Calculated properties

[HSEsol] KTlI2 (space group No. 166), (11-20) face, thickness t = 12.3 Å: ionization energy = 5.72 eV
[r2SCAN+D4] Cd2HgZn2Se5 (space group No. 160), (11-20) face, thickness t = 4.2 Å: ionization energy = 5.95 eV
[DFT (LDA)] Ca2CdI6 (space group No. 12), two-dimensional crystal, 3-layer: ionization energy = 6.78 eV
[HSE12s] Rb5H3Cl2 (space group No. 12), (0 1 0) face, thickness t = 8.7 Å (remark: doubtful: the cells may differ in a second way, such as a distortion that only some of them made, so their differences needn't come from the stated change): ionization energy = 4.25 eV
[DFT (r2SCAN)] Sc6PtSe5 (space group No. 12), (0 1 0) face, thickness t = 5.7 Å: ionization energy = 3.22 eV
[DFT-PBEsol] Mg2CdZnS4 (space group No. 8), (0 1 0) face, thickness t = 4.0 Å: ionization energy = 6.48 eV
[r2SCAN+D4] MgCd2Zn2S5 (space group No. 8), (0 1 0) face, thickness t = 3.9 Å: ionization energy = 6.41 eV
[DFT (r2SCAN)] BiSbTe2Se, neutral Te antisite on the Se site (TeSe) (next to 3 Sb) in a sheet, 20-atom supercell (remark: doubtful): ionization energy = 5.32 eV
[vdW-DF3-opt2] ScSbSe2Te, S on the Te site (STe) (next to 3 Sb) in a sheet, 1 of 6 replaced (remark: doubtful): ionization energy = 5.13 eV
[r2SCAN+SOC] PbS2 (space group No. 205), (0 0 1) face, thickness t = 10.3 Å: ionization energy = 4.36 eV
[HISS] Cs2LiSb (space group Cmcm), (010) surface, 13.1 Å film: ionization energy = 2.73 eV
[DFT-PBEsol] MgHgSe2 (space group No. 122), (1 1 0) face, thickness t = 4.2 Å: ionization energy = 5.84 eV
[DFT (r2SCAN)] AcZnPO (space group No. 129), (1 0 0) face, thickness t = 6.1 Å: ionization energy = 3.81 eV
[hybrid DFT (HSE06)] KInH (space group No. 166), (11-20) face, thickness t = 5.1 Å: ionization energy = 2.73 eV
[DFT (r2SCAN)] LaSeCl (space group No. 62), (1 0 0) face, thickness t = 18.8 Å: ionization energy = 6.00 eV
[hybrid DFT (HSE06)] KNa2VSe4, (100) film, about 11 Å thick (on the ordered crystal's own axes), with Te for the outermost Se: ionization energy = 5.89 eV
[DFT (r2SCAN)] Pb2SO4F2 (space group No. 15), (0 0 1) face, thickness t = 16.4 Å: ionization energy = 5.94 eV
[DFT (r2SCAN)] MgO (space group P63mc), (10-10) surface, 11.3 Å film: ionization energy = 5.20 eV; vs lab value: MgO (Fm-3m): ionisation energy = 9.1 eV (UPS)
[DFT (r2SCAN)] WMoS3Se, two-dimensional crystal (remark: doubtful): ionization energy = 6.08 eV
[r2SCAN+rVV10] MgPbS2 (space group No. 12), (1 0 0) face, thickness t = 5.6 Å: ionization energy = 4.89 eV
[optB86b-vdW] NaSbS2, (001) film, about 11 Å thick: ionization energy = 4.72 eV
[r2SCAN+rVV10] Ag2HfCl6, Zn on the Ag site (ZnAg) in a sheet, 1 of 8 replaced: ionization energy = 4.33 eV
[HISS] SrMnZrN3 (space group No. 11), (0 1 0) face, thickness t = 9.9 Å (remark: doubtful: this k-mesh is coarse for a metal): ionization energy = 3.66 eV
[DFT (r2SCAN)] BaCu2Se2 (space group P-3m1), (11-20) surface, 6.3 Å film: ionization energy = 3.36 eV
[r2SCAN+D3(BJ)] Mg2SeI2 (space group No. 166), two-dimensional crystal, 3-layer: ionization energy = 6.42 eV
[hybrid DFT (HSE06)] ZrMoO4 (space group No. 65), (1 0 0) face, thickness t = 6.7 Å: ionization energy = 5.51 eV
[DFT (r2SCAN)] CsAgCl2 (space group No. 129), (1 0 0) face, thickness t = 7.4 Å: ionization energy = 5.54 eV
[rVV10] BaLaNO (space group No. 29), (1 0 0) face, thickness t = 11.1 Å: ionization energy = 2.20 eV
[hybrid DFT (HSE06)] InGaAl2O6 (space group C2/c), (001) surface, 7.8 Å film: ionization energy = 7.61 eV
[DFT-PBEsol] In2Ga2N3As (space group No. 8), (0 1 0) face, thickness t = 3.4 Å: ionization energy = 5.44 eV
[DFT-PBEsol] SrSbS2I (space group No. 11), (0 1 0) face, thickness t = 15.7 Å: ionization energy = 5.23 eV
[HISS] Cs2WO2F4 (space group C2/m), (010) surface, 6.1 Å film: ionization energy = 7.19 eV